| compound | theory | remark | insulator mass density ρ [g/cm3] | ε_inf (insulator) |
|---|---|---|---|---|
| Si₃Ge channel with an a-Y₀.₈Ta₀.₂O₁.₇ dielectric | r2SCAN | a learned potential made the glass; this method failed its lab check | 5.761 | 3.906 |